{"compound": "TiFeGdPbO6", "space_group": "P2_1", "method": "DFT-HSE06", "calculated smallest valence-to-conduction band separation at the same k-point [eV]": 3.12, "calculated band gap including spin-orbit coupling [eV]": 3.09}
{"compound": "Pt2PdMnO6", "space_group": "Cmmm", "system": "temperature: 300, grain: 100", "method": "r2SCAN+U", "remark": "without scattering by spins", "largest principal value of the r2SCAN+U BTE lattice thermal conductivity tensor at 300 K [W/(m K)]": 38.68, "orientation-averaged κph at 300 K with all elements monoisotopic (Boltzmann transport, r2SCAN with a Hubbard U correction) [W/(m K)]": 28.83, "κL along a at 300 K (BTE, r2SCAN+U) [W/(m K)]": 26.67, "κ_lat,b (300 K, BTE, r²SCAN+U) [W/(m K)]": 19.52, "κL along c at 300 K (r2SCAN+U, phonon BTE) [W/(m K)]": 38.68}
{"compound": "ordered CsSb0.5As0.5", "space_group": "P2_12_12_1", "system": "temperature: 300", "method": "r2SCAN+rVV10", "lattice contribution to the thermal conductivity at 300 K, maximized over direction (Boltzmann equation, r2SCAN functional) [W/(m K)]": 0.39, "isotopically pure average lattice thermal conductivity at 300 K (r2SCAN, BTE) [W/(m K)]": 0.28, "fractional four-phonon contribution to the inverse lifetime of heat-carrying phonons at 300 K from Boltzmann transport theory at the r2SCAN level [%]": 16.0, "MFP below which phonons contribute 50% of κ_lat at 300 K (r²SCAN, BTE) [nm]": 2.8, "lattice thermal conductivity along the a axis at 300 K from the Boltzmann transport equation with r2SCAN [W/(m K)]": 0.24, "component of the lattice thermal conductivity tensor along b at 300 K (DFT-r2SCAN, BTE) [W/(m K)]": 0.39}
{"compound": "Mo3Te2Se4", "space_group": "Cm", "method": "r2SCAN+rVV10", "atomic volume [Å^3/atom]": 22.6}
{"compound": "NbTiBiSrO6", "space_group": "F-43m", "method": "DFT-r2SCAN", "formation enthalpy [eV atom⁻¹]": -2.60}
{"compound": "PbCa2H", "space_group": "P4/nmm", "method": "DFT (LDA)", "mass per unit volume [g/cm³]": 5.43, "E_compound − E_competing phases [meV/atom]": 88, "electronic DOS g(EF) [per eV per atom]": 0.59}
{"compound": "In11S16", "space_group": "P-4m2", "method": "r2SCAN with the coupling to phonons", "linear specific heat coefficient at the r2SCAN level [mJ/(mol K²)]": 13.52}
{"compound": "WTiO4(001) slab", "space_group": "Cmcm", "method": "r2SCAN+rVV10", "work function Φ [eV]": 4.59}
{"compound": "ordered Hg0.5Zn0.5Se", "space_group": "Pna2_1", "system": "temperature: 900, bands: hse06, carriers: electrons, doping: 19", "method": "AMSET without the carriers' screening of phonons (r2SCAN's bands fitted to HSE06's, with spin-orbit coupling)", "Seebeck coefficient calculated with AMSET at 900 K and an electron concentration of 10¹⁹ cm⁻³ [μV K⁻¹]": -153, "AMSET-calculated power factor (PF) at 900 K, maximised over electron concentration [μW/(cm K²)]": 3.9, "maximum n-type power factor along the best axis at 900 K (AMSET) [μW/(cm K²)]": 4.3, "AMSET n-type PF_best/PF_worst at 900 K and the optimal doping for the best axis": 1.2, "maximum n-type thermoelectric figure of merit at 900 K for an assumed κL": 0.28}
{"compound": "Be2NbZr3B6", "space_group": "P6/mmm", "method": "DFT-r2SCAN", "formation enthalpy [eV atom⁻¹]": -0.86}
{"compound": "Ag2Ti2VO10P", "space_group": "Pna2_1", "method": "r2SCAN+rVV10", "E_compound − E_competing phases [meV/atom]": 53, "crystal binding energy relative to isolated atoms [eV atom⁻¹]": 5.70}
{"compound": "AlCsTe2(10-1) slab", "space_group": "C2/c", "method": "r2SCAN+rVV10", "surface energy [J/m2]": 0.37}
{"compound": "NbBaO3", "space_group": "P23", "method": "r2SCAN, for the best-conducting or the mean polarisation", "remark": "above a zero of ε1 at 0.16 eV that is too damped to count", "first plasmon energy Ep (best-conducting or mean polarisation) [eV]": 12.39}
{"compound": "Fe2TiO5 (ferric titanate)", "space_group": "P-1", "method": "r2SCAN+U", "min. optical phonon freq. (Γ point) [cm-1]": 111}
{"compound": "K2Ge2Se3", "space_group": "C2/m", "method": "r2SCAN+rVV10", "mass per unit volume [g/cm³]": 3.81, "E_compound − E_competing phases [meV/atom]": 133, "crystal binding energy relative to isolated atoms [eV atom⁻¹]": 3.32}
{"compound": "Mo3WGa3Se11", "space_group": "P321", "method": "DD-r2SCANH with spin-orbit coupling", "Eg^dir − Eg (DD-r2SCANH) [eV]": 0.13}